formula & case & functional & remark & 0 K thermochemical limit for the reaction [eV] \\
\hline
gas-phase ion-pair formation e⁻ + S(NHMe)(NEtMe) → S(NEtMe)⁻ + NHMe⁺ (rearranged) + e⁻ & - & r2SCAN-D4//ωB97X-D3(BJ) & not checked against measurements & 7.07 \\
dissociation of gas-phase ZrF4(AsH3) on electron capture into neutral F and a loose fragment complex of overall formula ZrF3(AsH3)⁻ & - & r2SCAN-D4//ωB97X-D3(BJ) & not checked against measurements & 6.00 \\
gas-phase dissociative electron attachment e⁻ + GaMe3(thf) → GaMe2(thf)⁻ (as loosely held pieces) + CH3 & thf: tetrahydrofuran & B2GP-PLYP-D3(BJ)//ωB97X-D3(BJ) & not checked against measurements & 2.66 \\
gas-phase dissociative electron attachment e⁻ + CrO2(OH)(OiPr) → CrO(OH)(OiPr) + O⁻ & - & B2GP-PLYP-D3(BJ)//ωB97X-D3(BJ) & not checked against measurements; the double hybrid and the other functionals disagree; spin-contaminated & 4.81 \\
the gas-phase dissociative ionization e⁻ + Mg(OH)(Me-amd) → Mg(OH) + Me-amd⁺ (rearranged) + 2 e⁻ & Me-amd: N,N'-dimethylacetamidinato & B2GP-PLYP-D3(BJ)//ωB97X-D3(BJ) & not checked against measurements & 12.51 \\
gas-phase dissociative ionization e⁻ + BMe2(tBu) → BMe(tBu) + CH3⁺ + 2 e⁻ & - & PBE0-D3(BJ)//ωB97X-D3(BJ) & not checked against measurements & 14.27 \\
gas-phase dissociative electron attachment e⁻ + ZnMe2(NHMe2) → ZnMe(NHMe2)⁻ (as loosely held pieces) + CH3 & - & CCSD(T)//ωB97X-D3(BJ) & not checked against measurements & 2.56 \\
gas-phase ion-pair formation e⁻ + MnCp(CO)2(NCMe) → MnCp(CO)2⁻ + MeCN⁺ + e⁻ & NCMe: acetonitrile & PBE0-D3(BJ)//ωB97X-D3(BJ) & not checked against measurements; the double hybrid and the other functionals disagree & 11.54 \\
gas-phase ion-pair formation e⁻ + Ge(NH2)(dmamp) → Ge(dmamp)⁺ + NH2⁻ + e⁻ & dmamp: 1-dimethylamino-2-methyl-2-propoxo & r2SCAN-D4//ωB97X-D3(BJ) & not checked against measurements & 8.03 \\
gas-phase dissociative ionization e⁻ + AsH(NEtMe)2 → As(NEtMe)2⁺ + H + 2 e⁻ & - & PBE0-D3(BJ)//ωB97X-D3(BJ) & not checked against measurements & 8.46 \\
gas-phase ion-pair formation e⁻ + PtCl2(PMe3) → PtCl2⁻ + PMe3⁺ + e⁻ & - & r2SCAN-D4//ωB97X-D3(BJ) & not checked against measurements & 7.23 \\
gas-phase dissociative ionization e⁻ + Cu(acac)(NMe3) → Cu(NMe3) + acac⁺ (rearranged) + 2 e⁻ & acac: acetylacetonato & ωB97M-V//ωB97X-D3(BJ) & not checked against measurements & 12.38 \\